[DFT-r2SCAN] Cu3Si2 [R-3m]: mean atomic volume = 12.2 A^3/atom
[DFT-r2SCAN] tetragonal ordered BeSe0.5S0.5 [P-4m2, #115]: mean atomic volume = 15.8 A^3/atom